1. Sr2PAt in R-3m, neutral strontium vacancy, 28-atom supercell: DFT (r2SCAN) total spin magnetic moment of the cell 2 μ_B, largest local magnetic moment (spin contribution) 0.233 μ_B
2. ZnPbTi4N2 in P-6m2, O substituting for N, 25% O: r²SCAN+rVV10 density of states within about 0.4 eV of the Fermi energy 0.597 states/eV per atom
3. ordered Ga0.875Al0.125Se0.875S0.125 in P3m1, substitutional silicon impurity at the gallium site (site 4 of 7), 1 out of 21: r²SCAN+D3(BJ) unit-cell edge length a 3.729 Å, c-axis lattice parameter 31.99 Å, ⟨d_NN⟩ (dopant site, 4-fold coordination) 2.369 Å, per-atom volume change ΔV/V_0 -0.517 %
4. ordered Cd0.375Zn0.625Te in Pmm2, substitutional chlorine impurity at the tellurium site (site 5 of 6), 1 out of 16: PET-OMat-S (machine-learned potential) substitutional energy -0.36 eV
5. Y3Pd2Al7 in R-3m, substitutional indium impurity at the palladium site, 1 out of 8: hybrid DFT (HSE06) density of states within about 0.4 eV of the Fermi energy 0.366 states/eV per atom
6. IrNiSi4 in R-3m, substitutional zinc impurity at the silicon site (4-fold site), 1 out of 16: DFT (PBEsol) density of states within about 0.4 eV of the Fermi energy 0.274 states/eV per atom
7. ordered Ga3.5Al0.5N3As in P3m1: DFT (r2SCAN) unit-cell edge length a 3.348 Å, c-axis lattice parameter 22.48 Å
8. LaN2 in I4/mmm, neutral lanthanum vacancy, 24-atom supercell: DFT (r2SCAN) density of states within about 0.4 eV of the Fermi energy 0.585 states/eV per atom
9. Rb2TeO2F4 in C2/m: SevenNet-l3i5 (machine-learned potential) volume 18.4 Å^3/atom
10. PtPd4InGe in P4/mmm, substitutional silver impurity at the platinum site, 1 out of 4: DFT (PBEsol) substitutional energy 0.00 eV
11. OsGa2 in Fddd, substitutional cadmium impurity at the gallium site, 1 out of 24: r²SCAN+D3(BJ)+SOC calculated widest gap in the density of states around E_F 0.726 eV, calculated E_gap (HOMO-LUMO) 0.000 eV
12. Sc4Zn3Si (10-10) in R-3m, t_film = 4.0 Å: hybrid DFT (HSE06) calculated band gap E_g 0.00 eV
13. HfZr6N7 in C2/m, neutral zirconium vacancy (site 1 of 3), 28-atom simulation cell, with respect to the elemental phases: r²SCAN+D3(BJ)-ATM+SOC (remark: doubtful: it includes the strain energy of another functional's geometry) E_form 2.89 eV
14. CsHgAlF6 in P312, neutral H interstitial, 27-atom cell, from the pure elements: DFT (r2SCAN) E_form 0.36 eV
15. Co6BPb2 in Fm-3m: MACE-MPA-0 (machine-learned potential) G_H 53.67 GPa, polycrystalline Young's modulus (Hill) 144.6 GPa, elastic tensor component C11 205.9 GPa, elastic tensor component C12 132.8 GPa, elastic tensor component C44 69.38 GPa, highest zone-center phonon frequency of the computed cell 509.0 cm⁻¹
16. Ti4AuZn (1 1 0) in P4/mmm, t_film = 6.4 Å: BLYP density of states within about 0.2 eV of the Fermi energy 1.688 states/eV per atom
17. scandium monosulfide (11-20) in P63/mmc, t_film = 9.0 Å: DFT (r2SCAN) work function Φ 2.82 eV
18. VMo (1 1 0) in P4/nmm, t_film = 10.8 Å: DFT (r2SCAN) work function Φ 4.68 eV
19. BaTa3NbO6 in Pmmm: PBEsol+DMFT largest persistent d-electron local moment in the paramagnet 0.023 μ_B, highest instantaneous on-site magnetic moment of the d electrons 1.530 μ_B, quasiparticle mass renormalisation 1.012
20. Zr6AuAg (1 0 0) in I4/mmm, t_film = 11.2 Å: GAM (remark: doubtful: it includes the strain energy of another functional's geometry) E_surf 1.87 J/m2
21. ordered Mg0.5Cd0.5S in P-4m2: DFT (PBEsol) G_H 17.80 GPa, polycrystalline Young's modulus (Hill) 48.59 GPa, E_mix (ref. CdS and MgS, both F-43m) -0.248 meV atom⁻¹, ν_H 0.365, polycrystalline longitudinal elastic wave velocity v_l 4.865 km/s, shear sound speed (polycrystalline) 2.245 km/s
22. Mg2ScBiO6 in R3, substitutional tin impurity at the scandium site, 1 out of 7: DFT (r2SCAN) substitutional energy 5.22 eV
23. RuCo2AlC in P4/mmm: hybrid DFT (HSE06) (remark: doubtful: it includes the strain energy of another functional's geometry) formation energy from the elements -0.17 eV atom⁻¹
24. ZnInNO in Pmc21, substitutional cadmium impurity at the indium site, 1 out of 8: DFT (LDA) (remark: doubtful) total spin magnetic moment of the cell 0.000 μ_B, largest local magnetic moment (spin contribution) 0.000 μ_B